{"compound": "Sn₃Si₄Ge₇", "space_group": "R3, #146", "system": "Sb_Ge defect (site 2 of 3), 1/14 substitution", "method": "r²SCAN", "unit-cell parameter a [angstrom]": 10.92, "c-axis lattice parameter [angstrom]": 10.11, "mean distance between the dopant and its 4 nearest neighbours [angstrom]": 2.653, "change in average atomic volume [%]": 2.974}
{"compound": "Nb2Ge", "space_group": "I4/mcm", "method": "r²SCAN", "unit-cell parameter a [angstrom]": 6.194, "c-axis lattice parameter [angstrom]": 5.327}
{"compound": "Cs3IrO4", "space_group": "I4/mmm", "system": "Ru substituting for Ir, 1 in 4", "method": "r²SCAN", "unit-cell parameter a [angstrom]": 6.824, "c-axis lattice parameter [angstrom]": 7.857, "change in average atomic volume [%]": -0.055}
{"compound": "cubic ScN", "system": "Se_Sc defect, 1/27 substitution", "method": "r²SCAN", "unit-cell parameter a [angstrom]": 4.495, "mean distance between the dopant and its 6 nearest neighbours [angstrom]": 2.233, "change in average atomic volume [%]": -0.172}
{"compound": "YB", "space_group": "Cmcm, #63", "method": "r²SCAN", "unit-cell parameter a [angstrom]": 3.567, "b lattice parameter [angstrom]": 12.97, "c-axis lattice parameter [angstrom]": 3.192, "density [g/cc]": 4.483, "avg. NN distance r_NN [angstrom]": 2.158, "minimum nearest-neighbour distance [angstrom]": 1.702}
{"compound": "Nb₃V₈Mo", "space_group": "P3m1, #156", "system": "Ti_Nb defect (next to 4 Nb and 12 V), 1/9 substitution", "method": "r²SCAN", "unit-cell parameter a [angstrom]": 5.052, "c-axis lattice parameter [angstrom]": 8.035, "mean distance between the dopant and its 16 nearest neighbours [angstrom]": 2.969, "change in average atomic volume [%]": -0.283}
{"compound": "URh₂Ge₂", "space_group": "Cmme, #67", "system": "Sn_Ge defect (5-fold site), 1/12 substitution", "method": "PBEsol", "remark": "not the ground state", "unit-cell parameter a [angstrom]": 5.872, "b lattice parameter [angstrom]": 5.876, "c-axis lattice parameter [angstrom]": 10.05, "mean distance between the dopant and its 5 nearest neighbours [angstrom]": 2.584, "change in average atomic volume [%]": 1.704}
{"compound": "Ti5Zn2Al", "space_group": "I4/mmm", "method": "r²SCAN", "unit-cell parameter a [angstrom]": 3.997, "c-axis lattice parameter [angstrom]": 15.91}
{"compound": "IrAg₂CuAl₄", "space_group": "P3m1, #156", "system": "Au_Ir defect, 1/4 substitution", "method": "r²SCAN", "unit-cell parameter a [angstrom]": 4.257, "c-axis lattice parameter [angstrom]": 8.086, "mean distance between the dopant and its 11 nearest neighbours [angstrom]": 2.771, "change in average atomic volume [%]": 1.001}
{"compound": "Sr2AgGa", "space_group": "P4/mmm", "method": "r²SCAN", "unit-cell parameter a [angstrom]": 3.842, "c-axis lattice parameter [angstrom]": 8.010}
{"compound": "MnPt₂Ag", "space_group": "P4/mmm, #123", "method": "r²SCAN", "unit-cell parameter a [angstrom]": 2.823, "c-axis lattice parameter [angstrom]": 7.761}
{"compound": "Na₂TeO₃", "space_group": "P2₁/c, #14", "system": "N_O defect (site 3 of 3), 1/24 substitution", "method": "HSE06", "unit-cell parameter a [angstrom]": 4.973, "b lattice parameter [angstrom]": 10.33, "c-axis lattice parameter [angstrom]": 6.896, "mean dopant–nearest-neighbour distance [angstrom]": 1.949, "change in average atomic volume [%]": 0.612}
{"compound": "ordered W₀.₅Mo₀.₅Se₂", "space_group": "R3m, #160", "method": "r²SCAN+rVV10", "unit-cell parameter a [angstrom]": 3.305, "c-axis lattice parameter [angstrom]": 39.35}
{"compound": "HgAsP", "space_group": "P3m1, #156", "system": "Te_P defect, 1/9 substitution", "method": "r²SCAN+D3(BJ)", "unit-cell parameter a [angstrom]": 3.444, "c-axis lattice parameter [angstrom]": 7.252, "mean distance between the dopant and its 3 nearest neighbours [angstrom]": 2.734, "change in average atomic volume [%]": -0.603}
{"compound": "ScPd₂AgGa₂", "space_group": "P3̄m1, #164", "method": "r²SCAN", "unit-cell parameter a [angstrom]": 4.398, "c-axis lattice parameter [angstrom]": 5.859, "density [g/cc]": 8.546, "avg. NN distance r_NN [angstrom]": 2.663, "minimum nearest-neighbour distance [angstrom]": 2.539}
{"compound": "Sr2Au2Bi", "space_group": "P4/mbm", "system": "In substituting for Au, 1 in 12", "method": "r²SCAN", "unit-cell parameter a [angstrom]": 8.227, "c-axis lattice parameter [angstrom]": 4.301, "mean dopant–nearest-neighbour distance [angstrom]": 2.720, "change in average atomic volume [%]": 1.521}